Computed values

Compound & Space group & Functional & Result \\
\hline
HfNI & Pmmn & DFT-r2SCAN & density-of-states mass of the electrons 1.23 mₑ; electron mass in the lightest direction in r2SCAN 0.29 mₑ; electrons' distance to the next band at their edge 1.68 eV; density-of-states mass of the holes 0.67 mₑ; hole mass in the lightest direction 0.18 mₑ; hole mass in the heaviest direction 1.72 mₑ \\
YAlGeO$_{5}$ & Pbam & DFT-r2SCAN & density-of-states mass of the electrons 0.51 mₑ; electron mass in the lightest direction 0.48 mₑ; electron mass in the heaviest direction 0.56 mₑ; electrons' distance to the next band at their edge 0.52 eV; density-of-states mass of the holes 11.67 mₑ; hole mass in the lightest direction 3.62 mₑ \\
Ba$_{2}$PbThO$_{6}$ & R$\bar{3}$ & DFT-r2SCAN & density-of-states mass of the electrons 1.21 mₑ; electron mass in the lightest direction 0.59 mₑ; electron mass in the heaviest direction 0.61 mₑ; electrons' distance to the next band at their edge 2.85 eV; density-of-states mass of the holes 5.91 mₑ; hole mass in the lightest direction 0.93 mₑ \\
LiSnN & P6$_{3}$mc & DFT-r2SCAN & density-of-states mass of the electrons 0.92 mₑ; electron mass in the lightest direction 0.40 mₑ; electron mass in the heaviest direction 0.55 mₑ; electrons' distance to the next band at their edge 0.87 eV; density-of-states mass of the holes 4.86 mₑ; hole mass in the lightest direction 0.47 mₑ \\